* TaMnPd6 in P4/mmm: r2SCAN principal plasma energy ratio ħω_p,mid/ħω_p,max 1, α_sol (flat surface) 41 %, visible light transmittance of a film 10 nm thick 10 %, −Re(ε)/Im(ε) at a wavelength of 633 nm 0.00, 633 nm reflectivity 62 %, difference in %R between polarizations (λ = 633 nm) 0 points
* double perovskite Sr₂CaTeO₆: DD-r²SCANH with spin-orbit coupling Eg^dir − Eg (DD-r2SCANH) 0.09 eV
* Mn₂FeTaO₆ in No. 146: r²SCAN+U with the gap of HSE06, with independent particles thin-film extinction coefficient (k) at λ = 365 nm 0.34, film refractive index at 365 nm 2.20
* Rb₂TeS₄ in No. 14: r²SCANh ε∞ 3.95, lowest optical phonon frequency ω_opt(Γ) 28 cm^-1, highest zone-centre vibrational frequency including the LO shift 516 cm^-1
* Cu₂TeSe₂ in No. 12: r²SCAN+rVV10, for the best-conducting or the mean polarisation (remark: above a zero of ε1 at 0.88 eV that is too damped to count) energy ħω_pl of the lowest plasma resonance (highest-conductivity or mean polarisation) 17.98 eV
* ordered AgIn₀.₅Al₀.₅O₂ in No. 164: r2SCAN V/N 12.8 Å³ per atom
* Mg2Sn2As3P in C2, (30-1) surface: r2SCAN IP 5.30 eV
* Pd7Se4 in P21212: r2SCAN shear modulus of elasticity 29 GPa, Young's modulus 81 GPa
* Nd₃Pd₆Sb₅ in No. 59: r2SCAN (remark: 4f moments left out) net magnetization 0.00 μB/atom
* Cu₂ZnGeTe₂S₂ in No. 1, temperature: 300, bands: hse06, carriers: electrons, doping: 19: AMSET without the carriers' screening of phonons (r²SCAN's bands fitted to HSE06's, with spin-orbit coupling) electron mobility at 300 K (AMSET) 343 cm²/Vs, AMSET electron mobility along the second-best axis at 300 K 354 cm²/Vs, fraction of electron scattering due to polar phonons in the pure crystal at 300 K 83 %, 1/τ_POP (electrons, pure crystal, 300 K) 12.6 per ps, electron mobility at n = 10¹⁹ cm⁻³ and 300 K (AMSET) 177 cm²/Vs, electrical conductivity at an electron concentration of 10¹⁹ cm⁻³ and 300 K (AMSET) 283 S/cm
* Ga₂GeTe in No. 122: r2SCAN ε∞ 13.82, lowest optical phonon frequency ω_opt(Γ) 61 cm^-1, highest zone-centre vibrational frequency including the LO shift 295 cm^-1, mean polar phonon frequency 163 cm^-1
* orthorhombic LaInO3 in Pnma: r²SCANh ε∞ 4.26, lowest optical phonon frequency ω_opt(Γ) 77 cm^-1, highest zone-centre vibrational frequency including the LO shift 627 cm^-1
* CoGe₂ in No. 225: phonons alone in r²SCAN, at 300 K electron mean free path λ (300 K) 5.6 nm, ρph(300 K) 19.07 uOhm cm; vs observed: CoGe2 (phase not stated): resistivity = 35 μΩ cm
* Zr3Ag4Zn2 in Cccm, temperature: 300: PET-OMAD, anharmonic (SCPH), static frequency at 300 K, on a structure that the potential relaxed and DFT didn't static frequency of the lowest Γ-point optical phonon at 300 K from SCPH with a machine-learned potential 63 cm^-1
* CsBSe₃ in No. 14: an optimally tuned hybrid (PBE-based) optimally tuned short-range exact-exchange fraction 36.8 %, Wannier spread Ω of the orbital used for tuning 2.88 Å²
* Ba₄Ti₃O₁₀ in No. 139: r2SCAN formation energy from the elements -3.36 eV per atom
* RbNbS₃ in No. 36: r2SCAN formation energy from the elements -1.29 eV per atom
* KNa₂BN₂ in No. 139: G0W0 with the Bethe-Salpeter equation (from r²SCAN) (remark: estimated for the indirect exciton, with the direct one at 3.82 eV) calculated optical gap E_opt from G_0W_0 plus the Bethe-Salpeter equation 3.43 eV
* Na₂Cu₅Si₄O₁₄ in No. 2: r²SCAN+U with the gap of HSE06, with independent particles thin-film extinction coefficient (k) at λ = 248 nm 0.29, film refractive index at 248 nm 1.89
* wurtzite BeO: r²SCAN+rVV10 formation energy from the elements -3.02 eV per atom; vs observed: formation enthalpy = -610.9 kJ/mol, or -3.166 eV/atom (298 K)
* CdGeO3 in C2/c: r²SCAN+rVV10 formation energy from the elements -1.69 eV per atom
* LaTiSbO₆ in No. 149, temperature: 300: HSE06 κL along the highest-κL direction (BTE, HSE06, 300 K) 5.74 W/mK, isotropic average of κl at 300 K in the absence of isotopic disorder (HSE06 Boltzmann transport calculation) 5.31 W/mK, relative weight of the four-phonon channel in the scattering of phonons that carry heat, from HSE06-based Boltzmann transport at 300 K 5.2 %, Λ50 at 300 K (phonon BTE, HSE06) 21.1 nm, κph(300 K) along a from HSE06 Boltzmann transport calculations 5.74 W/mK, HSE06 phonon thermal conductivity in the b direction at 300 K from Boltzmann transport theory 5.74 W/mK
* Ca₂GdO₃ in No. 164: r²SCAN+rVV10 net magnetization 0.00 μB/atom
* Na₄As₃ in No. 63: r²SCAN+rVV10 plasma frequency along the a axis 3.03 eV, b-axis plasma frequency 0.48 eV, Drude plasma frequency for E ∥ c 1.12 eV, intraband plasma frequency maximised over crystal directions 3.03 eV
* ordered PbZr₀.₅Ti₀.₅O₃ in No. 99: PBE0 formation energy from the elements -2.48 eV per atom
* ordered Ga₁.₅Al₀.₅O₃ in No. 148: r²SCANh net magnetization 0.00 μB/atom
* Ac2GeO5 in Pnma: r2SCAN calculated density 9.22 g/cm³, decomposition energy ΔEd (compound minus competing phases) 102 meV per atom, atomisation energy per atom 6.16 eV per atom
* nickelphosphide (Ni₃P): G0W0 from r²SCAN excited-electron lifetime at 2 eV from one-shot GW 5.9 fs, electron inelastic mean free path λ at 2 eV in the G0W0 approximation 1.6 nm, electron inelastic mean free path λ at 5 eV in the G0W0 approximation 0.9 nm, hot-hole lifetime at 2 eV (G0W0) 2.3 fs, inelastic mean free path (IMFP) of 2 eV holes from G₀W₀ 0.1 nm
* ordered CdTe₀.₇₅Se₀.₂₅ in No. 121: r²SCAN+rVV10 net magnetization 0.00 μB/atom
* Hf4ZrC5 in I4/m: r2SCAN net magnetization 0.00 μB/atom
* PuB₂C in No. 166: r2SCAN V/N 11.5 Å³ per atom
* Sr₈Sb₁₀O₂₇ in No. 148: r2SCAN net magnetization 0.00 μB/atom